{"formula": "Ca3YTe4", "sg": "R-3m, No. 166", "case": "(01-15) surface", "xc": "r²SCAN+rVV10", "work function Φ [eV]": 2.60}
{"formula": "ScPt2B", "sg": "P6222", "case": "(11-22) surface", "xc": "r²SCAN", "work function Φ [eV]": 4.48}
{"formula": "NbPd6Cd", "sg": "P4/mmm", "case": "(113) surface", "xc": "r²SCAN", "work function Φ [eV]": 4.64}
{"formula": "W11Al4", "sg": "P-1", "case": "(211) surface", "xc": "r²SCAN", "work function Φ [eV]": 4.93}
{"formula": "Ca3Pd4Si4", "sg": "Immm, No. 71", "case": "(114) surface", "xc": "r²SCAN", "work function Φ [eV]": 3.91}
{"formula": "LiCu2Sn", "sg": "P63/mmc, No. 194", "case": "(21-30) surface", "xc": "r²SCAN", "work function Φ [eV]": 3.83}
{"formula": "YTi2Ir2", "sg": "I4/mmm", "case": "(103) surface", "xc": "r²SCAN", "work function Φ [eV]": 3.51}
{"formula": "NbMoB", "sg": "Cmcm, No. 63", "case": "(111) surface", "xc": "GGA-PBEsol", "work function Φ [eV]": 4.56}
{"formula": "Ni3Sn-type MoRh3", "case": "(10-10) surface", "xc": "r²SCAN", "work function Φ [eV]": 4.82}
{"formula": "KWN2", "sg": "I-42d, No. 122", "case": "(301) surface", "xc": "r²SCAN+rVV10", "work function Φ [eV]": 2.03}
{"formula": "Ba3Sn5", "sg": "Cmcm, No. 63", "case": "(111) surface", "xc": "r²SCAN", "work function Φ [eV]": 2.39}
{"formula": "LuPt2Si2", "sg": "I4/mmm, No. 139", "case": "(103) surface", "xc": "r²SCAN", "work function Φ [eV]": 4.29}